DFT results

- monoclinic HfO₂ (space group P2₁/c, No. 14), Ca dopant on a Hf site adjacent to a S dopant on an O site: HSE06 hybrid DFT (remark: the host may rearrange around Ca_Hf(0)) binding energy (positive if they attract) (between neutral defects) 3.37 eV